r2SCAN + SOC predicts that Ag3BiCd2O6 [C2/m, monoclinic] (remark: The undoped crystal's own electrons and holes change the coefficient by 10 μV/K or more up to 10²¹ per cm³ at 300 K, up to 10²¹ at 600 K and up to 10²¹ at 900 K, and the second set's often at heavier doping and lower temperature too. Those values, of which some even have their sign reversed, hang on the overlap, and on giving electrons and holes the same relaxation time. r2SCAN can close a real gap. HSE06 gives these bands a gap of 0.76 eV) has an intrinsic carrier concentration at 300 K of 4.8e+19 cm^-3, an intrinsic carrier concentration at 600 K of 9.6e+19 cm^-3 and an intrinsic carrier concentration at 900 K of 1.6e+20 cm^-3. HSE06 + SOC gives Ca8Sb6Sr [R-3, rhombohedral] an intrinsic carrier concentration at 900 K of 1.1e+16 cm^-3. r2SCAN + SOC gives Ag4O4Si [P42/n, tetragonal] (remark: The undoped crystal's own electrons and holes change the coefficient by 10 μV/K or more up to 10¹⁸ per cm³ at 900 K, and the second set's often at heavier doping and lower temperature too. Those values hang on the gap, and on giving electrons and holes the same relaxation time. r2SCAN usually makes a gap too narrow. HSE06 gives these bands a gap of 1.84 eV) an intrinsic carrier concentration at 600 K of 1e+16 cm^-3 and an intrinsic carrier concentration at 900 K of 4.8e+17 cm^-3. HSE06 + SOC gives AgCuCdSnSe4 [I-4] an intrinsic carrier concentration at 300 K of 5.1e+13 cm^-3, an intrinsic carrier concentration at 600 K of 4.7e+16 cm^-3 and an intrinsic carrier concentration at 900 K of 6.6e+17 cm^-3. r2SCAN + SOC predicts that Ga2SrTe4 [Cccm, orthorhombic] (remark: The undoped crystal's own electrons and holes change the coefficient by 10 μV/K or more up to 10¹⁸ per cm³ at 600 K and up to 10¹⁹ at 900 K, and the second set's often at heavier doping and lower temperature too. Those values, of which some even have their sign reversed, hang on the gap, and on giving electrons and holes the same relaxation time. r2SCAN usually makes a gap too narrow. HSE06 gives these bands a gap of 0.85 eV) has an intrinsic carrier concentration at 300 K of 3.4e+14 cm^-3, an intrinsic carrier concentration at 600 K of 1.8e+17 cm^-3 and an intrinsic carrier concentration at 900 K of 2e+18 cm^-3. r2SCAN + SOC gives Cu3PS4 [I-42m, tetragonal] (remark: The undoped crystal's own electrons and holes change the coefficient by 10 μV/K or more up to 10¹⁸ per cm³ at 900 K, and the second set's often at heavier doping and lower temperature too. Those values hang on the gap, and on giving electrons and holes the same relaxation time. r2SCAN usually makes a gap too narrow. HSE06 gives these bands a gap of 2.11 eV) an intrinsic carrier concentration at 600 K of 1.2e+15 cm^-3 and an intrinsic carrier concentration at 900 K of 1.6e+17 cm^-3. r2SCAN + SOC gives Cu2HgSeSnTe3 [Cm, monoclinic] (remark: The undoped crystal's own electrons and holes change the coefficient by 10 μV/K or more up to 10²⁰ per cm³ at 300 K, up to 10²⁰ at 600 K and up to 10²⁰ at 900 K, and the second set's often at heavier doping and lower temperature too. Those values, of which some even have their sign reversed, hang on the overlap, and on giving electrons and holes the same relaxation time. r2SCAN can close a real gap. HSE06 gives these bands a gap of 0.15 eV) an intrinsic carrier concentration at 300 K of 3.7e+19 cm^-3, an intrinsic carrier concentration at 600 K of 5.2e+19 cm^-3 and an intrinsic carrier concentration at 900 K of 7.8e+19 cm^-3. r2SCAN + SOC gives C5H4Cl2Cu3N3 [P21/m, monoclinic] (remark: The undoped crystal's own electrons and holes change the coefficient by 10 μV/K or more up to 10¹⁸ per cm³ at 600 K and up to 10²⁰ at 900 K, and the second set's often at heavier doping and lower temperature too. Those values, of which some even have their sign reversed, hang on the gap, and on giving electrons and holes the same relaxation time. r2SCAN usually makes a gap too narrow. HSE06 gives these bands a gap of 2.11 eV; The holes are so heavy that they may hop rather than move in bands, which the calculation assumes) an intrinsic carrier concentration at 600 K of 2.1e+17 cm^-3 and an intrinsic carrier concentration at 900 K of 5.9e+18 cm^-3.